transition-state theory on rev-vdW-DF2//r²SCAN+rVV10 predicts that the reaction [C2H5S]* + Mo(CO)6 → [C2H5S]Mo(CO)5* + CO at a full inhibitor layer of ethanethiol (bound by EtSH → C2H5S* + ½ H2; 5.0 per nm²) on bare TiN(100) surface (1.78 nm² cell, gas at 10 Pa) (remark: not checked against measurements; an unconfirmed saddle; other bonds change too; with estimated vibrations) has a base-10 logarithm of the reverse rate coefficient in s⁻¹ at 250 °C of 7.0 and a log10 of the fraction of impinging molecules that react at 250 °C of -19.5.
transition-state theory on r²SCAN+rVV10 gives the reaction Mo(PhEt)2 → MoC8H10* + C8H10* (Mo(PhEt)2 = bis(ethylbenzene)molybdenum) on clean Cu(111) (1.48 nm² cell, gas at 10 Pa) (remark: this method missed its lab check on sticking probabilities; a structure isn't fully relaxed; the path was followed in a higher electronic state; the saddle may be that of another motion; with estimated vibrations) a base-10 logarithm of the reverse rate coefficient in s⁻¹ at 250 °C of -1.8.
transition-state theory on rev-vdW-DF2//r²SCAN+rVV10 gives the reaction [C2H2O2]H* + RuO4 → [C2H2O2]ORuO2(OH)* at a full inhibitor layer of acetic acid (bound by AcOH → C2H3O2* + ½ H2; 7.6 per nm²) on clean Ru(0001) (1.57 nm² cell, gas at 10 Pa) (remark: not checked against measurements; each molecule is taken to wait as the bound ion; from a constrained structure, not a true saddle; with estimated vibrations) a base-10 logarithm of the reverse rate coefficient in s⁻¹ at 250 °C of 1.8.
transition-state theory on rev-vdW-DF2//r²SCAN+rVV10 predicts that the reaction [C8H17S]* + MoCl5 → Cl* + [C8H17S]MoCl4 at a full inhibitor layer of 1-octanethiol (bound by OctSH → C8H17S* + ½ H2; 6.1 per nm²) on clean W(110) (1.48 nm² cell, gas at 10 Pa) (remark: not checked against measurements; a higher saddle may lie on the way; from a constrained structure, not a true saddle; other bonds change too; the top may be a constrained point on the way into the layer; with estimated vibrations) has a base-10 logarithm of the reverse rate coefficient in s⁻¹ at 400 °C of 2.0.
transition-state theory on optB88-vdW//r²SCAN+rVV10 gives the reaction Ru(C5H5)(CO)2* + H2 → RuH(C5H5)(CO)2* + H* (with that H on an atom that held the fragment) on β-Si3N4(0001) with 6.0 OH and 6.0 NH per nm², carrying the product of O-H* + RuCpEt(CO)2 → O-Ru(C5H5)(CO)2* + C2H6 (1.50 nm² cell, gas at 10 Pa) (remark: not checked against measurements; a product has no bond to the surface, and might desorb; other bonds change too; the slab has a lower form) a base-10 logarithm of the reverse rate coefficient in s⁻¹ at 250 °C of -3.4.
transition-state theory on rev-vdW-DF2//r²SCAN+rVV10 predicts that the reaction Hf(NMe2)4 → Hf(NMe2)3* + NMe2* (Hf(NMe2)4 = tetrakis(dimethylamido)hafnium) at a full inhibitor layer of aniline (bound by aniline → C6H6N* + H*; 1.7 per nm²), less one molecule per cell, on clean amorphous HfO2 (1.19 nm² cell, gas at 10 Pa) (remark: not checked against measurements; from a constrained structure, not a true saddle; one patch of a glass that a learned potential made; other bonds change too; the constraint may raise the top; the reference layer relaxed to a lower form; with estimated vibrations) has a base-10 logarithm of the reverse rate coefficient in s⁻¹ at 250 °C of -5.2.
transition-state theory on optB88-vdW//r²SCAN+rVV10 gives the reaction O-H* + MoCl5 → O-MoCl4* + HCl at a full inhibitor layer of FC6H4NH2 (bound by FC6H4NH2 + OH* → C6H5NF* + H2O; 3.6 per nm²), less one molecule per cell, on amorphous Al2O3 surface bearing 7.2 OH groups per nm² (1.11 nm² cell, gas at 10 Pa) (remark: not checked against measurements; one patch of a glass that a learned potential made; other bonds change too; the slab has a lower form; with estimated vibrations) a base-10 logarithm of the reverse rate coefficient in s⁻¹ at 400 °C of 11.9.
transition-state theory on rev-vdW-DF2//r²SCAN+rVV10 predicts that the reaction C2H5O* → C2H5* + O* at a full inhibitor layer of ethanol (bound by EtOH → C2H5O* + ½ H2; 5.9 per nm²) on clean Mo(110) (1.54 nm² cell) (remark: r2SCAN+rVV10 missed its lab check on layers' densities and losses; the products may lie far above their lowest places; the reference surface relaxed to a lower form; the top and products are at different molecules of the layer; with estimated vibrations) has a base-10 logarithm of the reverse rate coefficient in s⁻¹ at 250 °C of -1.4.